compound, symmetry, system, method, remark, result
the reaction Ta((CH3)3CN)(N(CH3)2)N* → Ta((CH3)3CN)N* + N(CH3)2* on N-terminated ε-TaN(10-11), -, -, optB88-vdW//rev-vdW-DF2, this method puts whole depositions too far uphill, ΔE of reaction with adsorbates at infinite separation 0.08 eV
amorphous SiO2 with 4.1 OH per nm², -, "reaction O-H* + O-GeBr3* → (O)2GeBr2* + HBr (later ligand exchange; following O-H* + GeBr4 → O-GeBr3* + HBr; the grafted Ge is bonded to one O of the surface), 1.45 nm² cell", r2SCAN+rVV10, one patch of a glass that a learned potential made, calculated gap between the highest occupied and lowest unoccupied levels of the unreacted thin slab (surface states included) 4.25 eV; calculated HOMO–LUMO gap of the thin slab at the TS (including surface states) 3.12 eV; calculated thin-slab Eg including surface states after reaction and desorption of any gaseous byproduct 4.75 eV
reaction Co(iPr-amd)2* → Co(CH3CH(CH2)NC(CH3)NCH(CH3)CH3)(iPr-amd)* + H* on Co/Si-terminated CoSi(100) precovered with 2.6 CH3 per nm², -, "1.56 nm² cell, iPr-amd: N,N'-diisopropylacetamidinate", harmonic transition-state theory on RPBE//rev-vdW-DF2, "a bond is so stretched that an adsorbate may be little more than its pieces; may be too fast, as any rise to the separated fragments isn't counted; may be bound too weakly, as this method favours another spin; the reactant is unbound in this method, so this means little", lg(k_fwd/s⁻¹) at 200 °C 2.2; lg(k_fwd/s⁻¹) at 300 °C 4.1; lg(k_fwd/s⁻¹) at 400 °C 5.5
ZrF₂* + H* → ZrF* + HF* step on the Si-terminated ZrSi₂ (021) surface (cell axes ordered c < a < b), -, -, optB88-vdW//rev-vdW-DF2, "the same calculation in rev-vdW-DF2 missed its lab check; the saddle is only one stage's, and another may be higher; DFT didn't follow the whole path", Ea relative to separately adsorbed reactants 2.11 eV
Ti2AlN, P63/mmc, "Sn migration by the vacancy mechanism, on Al's site, paired with a vacancy of Al", RPBE on r2SCAN geometries, the same calculation in r2SCAN missed its lab check; diffusion in real samples may be far faster, "activation energy of diffusion with equilibrium vacancies, referenced to bulk Al 3.38 eV"
a-In-Zn-O (cation ratio In:Zn = 5:1), -, "In atom (neighbours O at 2.05, 2.06, 2.15, 2.15 and 2.24 Å; nearest metal In at 3.20 Å; 2.44 Å from the defect) at an O vacancy (charge +2; the missing O was bonded to 2 In and 2 Zn; nearest metals Zn at 2.3 Å, In at 2.4 Å, In at 2.4 Å, Zn at 2.7 Å and In at 3.8 Å)", LAK on r2SCAN geometries, "such values missed their lab check, which had only other elements; a learned potential made the glass", QCC C_Q for In-115 355 MHz; EFG asymmetry parameter η 0.74
"α-Al₂O₃ (0001) (hydroxylated, bridging OH: 15.3 nm⁻²)", -, "intact adsorbed ClF3, coverage = 0.73/nm2", r2SCAN on r2SCAN+rVV10 geometries, -, adsorbate-induced vacuum level shift relative to the adsorbate-free surface 0.80 eV
amorphous In-Ga-Zn oxide (In:Ga:Zn = 3:2:1), -, "In atom (bonded to 6 O; 3.31 Å from the defect) at interstitial H (charge -1; as H on metal; nearest metals In at 1.8 Å, In at 1.9 Å, Zn at 3.0 Å, In at 3.2 Å and Ga at 3.2 Å)", DFT-r2SCAN, "not checked against measurements; a learned potential made the glass; usually not the lowest form at this charge; includes a lasting rearrangement of the glass; without the cell's charged background, about 0.2 eV higher per unit of positive charge; with the core hole its sign may differ", "initial-state ΔBE(In 1s) vs. the In mean in the defect-free film 0.52 eV; In 1s binding energy shift in the initial-state approximation, relative to the same atom without the defect -0.08 eV"